Sn2O3H2 [R-3, rhombohedral] by HSE06+D3 (remark: doubtful: two programs disagree under rev-vdW-DF2) -> calculated VBM–CBM gap 3.90 eV
YIrH6 [R-3m, rhombohedral] by AM05 -> calculated VBM–CBM gap 1.70 eV
AgTiTe2 [Cm] by MACE-MPA-0 (machine-learned potential) -> bulk elastic modulus 48 GPa
NbV2C2 [R-3m, rhombohedral] by BEEF-vdW -> formation enthalpy -0.52 eV per atom
Ti5C2N3 [Immm, orthorhombic], +1.5% biaxial strain in the (001) plane by SevenNet-0 (machine-learned potential) -> mean atomic volume 10.0 A^3/atom
C6NH6Br3 [P21/m, monoclinic], -2% biaxial strain in the (001) plane by r2SCAN+D3(BJ) -> distance from hydrogen to the furthest atom in its first coordination sphere 1.084 angstrom
Y6IrTeSe [P-62c, hexagonal] by r2SCAN -> calculated VBM–CBM gap 0.00 eV
CaLaIrAu [Amm2, orthorhombic], on the lattice of CaLaIrNi by vdW-DF-cx -> electronic DOS in a window of about ±0.2 eV centered on the Fermi energy 0.541 states/eV per atom, mean Fermi velocity ⟨vF⟩ 4.449 10⁵ m/s
Ag2HgSiS2Se2 [Fmm2, orthorhombic] by HSE06 -> formation enthalpy -0.40 eV per atom
CrHfCN [Fdd2] by r2SCAN -> magnetic moment 0.68 μB/atom
Mo2O2ICl7 [P1, triclinic], at 2 GPa by HSE06 (remark: doubtful) -> orientationally averaged effective hole mass (harmonic average) 2.135 m_0
Pb4STe3 [R-3m, rhombohedral] by PET-OMat-S (machine-learned potential) -> mean atomic volume 33.2 A^3/atom
LaYTa2O8 [P2, monoclinic], +2.4% shear strain between [010] and [001] by CHGNet 0.3.0 (machine-learned potential) -> E_strain 1.078 meV/atom, stress in shear 1.123 GPa
BaAl2S4 [I422, tetragonal] by PBEsol (remark: doubtful) -> conduction-band effective mass 0.63 m_0
Ag2SbGaTe4 [C2, monoclinic] by r2SCAN (remark: doubtful) -> conduction-band effective mass 0.34 m_0
Pd2InTe [P-6m2, hexagonal] by PBEsol -> frequency of the lowest Γ-point optical mode (negative values denote imaginary frequencies) 96.94 1/cm
Sc9Al3N2 [P-3m1, trigonal], +1.5% biaxial strain in the (0001) plane by r2SCAN -> lattice parameter along the a axis 6.353 angstrom, lattice parameter c 7.638 angstrom, calculated density 3.194 g/cm³, mean nearest-neighbour distance 2.403 angstrom, minimum first-shell distance around Sc 2.198 angstrom, distance from scandium to the furthest atom in its first coordination sphere 2.220 angstrom
ZrTa3C3Si [R3m] by LDA -> electronic DOS in a window of about ±0.2 eV centered on the Fermi energy 0.482 states/eV per atom
AlSI [P21/m, monoclinic] by PET-OMat-S+D3(BJ) (machine-learned potential) -> shear modulus (VRH average) 9.01 GPa, Young's modulus E in the Hill approximation 22.16 GPa, Voigt-Reuss-Hill Poisson ratio ν_VRH 0.230
ZrTaSnS6 [Cm, monoclinic], +0.5% biaxial strain in the (001) plane by TM -> electronic DOS in a window of about ±0.2 eV centered on the Fermi energy 0.266 states/eV per atom
AlVTa2O8 [I-4] by PBEsol -> magnetic moment 0.17 μB/atom
KYO2 [P63/mmc, hexagonal], at 10 GPa by r2SCAN -> mean atomic volume 14.6 A^3/atom
Mg2BeCd3Te6 [P3m1, trigonal], -1.5% biaxial strain in the (0001) plane, other dimensions held by PBEsol -> calculated VBM–CBM gap 1.14 eV
C9H3BCl4F2N2 [P-1, triclinic], at 1.5 GPa by rVV10 (remark: doubtful) -> orientationally averaged effective hole mass (harmonic average) 2.064 m_0